Simulation summary

compound  theory  remark  result  experiment
tetragonal copper gallium diselenide (103)/tetragonal silver gallium sulfide (103) interface, lattice match 2  HSE06  not checked against measurements  valence band lineup (CuGaSe2 measured from AgGaS2) 0.80 eV; conduction band lineup (CuGaSe2 measured from AgGaS2) -0.10 eV  -
rhombohedral KPrTe2 (10-14)/chalcopyrite magnesium germanium arsenide (110) interface  r2SCAN+rVV10 with HSE06 band edges  4f levels left out  valence band lineup (KPrTe2 measured from MgGeAs2) -0.02 eV; conduction band lineup (KPrTe2 measured from MgGeAs2) 0.07 eV  -
tetragonal barium trisulfide (100)/tetragonal zinc fluoride (110) interface  r2SCAN+rVV10 with HSE06 band edges  -  valence band lineup (BaS3 measured from ZnF2) 3.50 eV; conduction band lineup (BaS3 measured from ZnF2) -0.20 eV  -
trigonal CaMg2As2 (10-11)/tetragonal barium calcium tungstate (001) interface  r2SCAN+rVV10 with HSE06 band edges  -  valence band lineup (CaMg2As2 measured from Ba2CaWO6) 3.14 eV; conduction band lineup (CaMg2As2 measured from Ba2CaWO6) 0.74 eV  -
orthorhombic antimony selenide (100)/orthorhombic strontium hafnate (001) interface  r2SCAN+rVV10 with HSE06 band edges  -  valence band lineup (Sb2Se3 measured from SrHfO3) 2.09 eV; conduction band lineup (Sb2Se3 measured from SrHfO3) -2.31 eV  -
cubic HfPdSn (110)/cubic gallium nitride (110) interface  r2SCAN+rVV10 with HSE06 band edges  -  valence band lineup (HfPdSn measured from GaN) 1.78 eV; conduction band lineup (HfPdSn measured from GaN) -0.64 eV  -
Ruddlesden-Popper Ca3Ti2O7 (110)/orthorhombic AlGaN2 (100) [wurtzite (11-20)] interface  r2SCAN+rVV10 with HSE06 band edges  -  valence band lineup (Ca3Ti2O7 measured from AlGaN2) -1.13 eV; conduction band lineup (Ca3Ti2O7 measured from AlGaN2) -1.49 eV  -
wurtzite-derived Zn2PN3 (100)/monoclinic HZO (10-2) [ferroelectric hafnia (210)] interface  r2SCAN+rVV10 with HSE06 band edges  -  valence band lineup (Zn2PN3 measured from HfZrO4) 1.62 eV; conduction band lineup (Zn2PN3 measured from HfZrO4) 0.11 eV  -
orthorhombic LaAsTe (100)/rhombohedral aluminum fluoride (10-11) interface  r2SCAN+rVV10 with HSE06 band edges  -  valence band lineup (LaAsTe measured from AlF3) 9.08 eV; conduction band lineup (LaAsTe measured from AlF3) -1.21 eV  -
tetragonal AlInP2 (100) [zincblende (110)]/tetragonal InGaP2 (100) [zincblende (110)] interface  r2SCAN+rVV10 with HSE06 band edges  not checked against measurements  valence band lineup (AlInP2 measured from InGaP2) -0.29 eV; conduction band lineup (AlInP2 measured from InGaP2) 0.12 eV  -
F-43m ZnTe(110) on I-42d AgInSe2(110)  r2SCAN+rVV10 with HSE06 band edges  not checked against measurements  valence band lineup (ZnTe measured from AgInSe2) 0.37 eV; conduction band lineup (ZnTe measured from AgInSe2) 1.53 eV  -
monoclinic indium niobate (010)/rhombohedral sodium bifluoride (01-12) interface  r2SCAN+rVV10 with HSE06 band edges  -  valence band lineup (InNbO4 measured from NaHF2) 2.73 eV; conduction band lineup (InNbO4 measured from NaHF2) -1.82 eV  -
cubic cadmium sulfide (110)/cubic germanium (110) interface  r2SCAN+rVV10  -  valence band lineup (CdS measured from Ge) -1.69 eV  the interface of Ge with CdS: valence band offset = 1.73 eV (Ge's edge is the higher)
Pnma Sb2Se3(101) on I4/mmm Bi2O2Se(103)  r2SCAN+rVV10 with HSE06 band edges  -  valence band lineup (Sb2Se3 measured from Bi2O2Se) 0.21 eV  -
orthorhombic platinum dioxide (010)/zircon-type hafnium silicate (101) interface  r2SCAN+rVV10 with HSE06 band edges  -  valence band lineup (PtO2 measured from HfSiO4) 1.79 eV; conduction band lineup (PtO2 measured from HfSiO4) -3.39 eV  -
P21/m TiS3(001) on Amm2 BaTiO3(010)  r2SCAN+rVV10 with HSE06 band edges  -  valence band lineup (TiS3 measured from BaTiO3) 1.06 eV; conduction band lineup (TiS3 measured from BaTiO3) -1.37 eV  -